DFT results

Q: What does DFT-r2SCAN give for tetragonal FeCuCa2O3S in P4/nmm?
A: The bulk modulus B_0 is 109 GPa.

Q: What does DFT-r2SCAN give for VZnC in P2/m?
A: The theoretical density is 6.58 g/cm3, the formation energy with respect to competing phases is 72 meV per atom, the cohesive energy E_c is 4.92 eV/atom and the Fermi-level density of states is 0.41 per eV per atom.

Q: What does DFT-r2SCAN give for YPt5Al2 in I4/mmm?
A: The theoretical density is 14.70 g/cm3, the formation energy with respect to competing phases is -43 meV per atom, the cohesive energy E_c is 6.10 eV/atom and the Fermi-level density of states is 0.19 per eV per atom.

Task: estimate the DFT-r2SCAN result for CuAu-ordered copper aluminum disulfide.
Answer: computed band gap 1.96 eV
Experimentally, CuAlS2 (chalcopyrite, I-42d) has a band gap of 3.5 eV.

Q: What does r2SCAN+rVV10 give for tetragonal CaCl2F8 in P4/mcc?
A: The enthalpy of formation is -1.66 eV/atom.

Q: What does DFT-r2SCAN give for LiMn2F9 in P321?
A: The highest magnetic moment on any atom is 2.35 μB, the saturation magnetization is 0.00 T and the FM stabilisation energy against the most favourable competing order is -8 meV per magnetic atom.

Task: estimate the r2SCAN+rVV10 result for tetragonal RuO7N2 in P-421m.
Answer: computed band gap 0.81 eV

Q: What does DFT-r2SCAN give for orthorhombic TiHf2N in Immm?
A: The computed band gap is 0.00 eV.

Q: What does r2SCAN+U give for orthorhombic CrMnNaO4 in Imma?
A: The computed band gap is 1.11 eV.

Q: What does DFT-r2SCAN give for trigonal AlB8 in P-3m1?
A: The net spin moment is 0.00 μ_B/atom.

Task: estimate the r2SCAN+U result for cubic Ni6GeO8 in Fm-3m.
Answer: average volume per atom 9.7 A^3/atom

Q: What does DFT-r2SCAN give for the B20 iron germanide (110) surface?
A: The E_vac − E_F is 4.87 eV.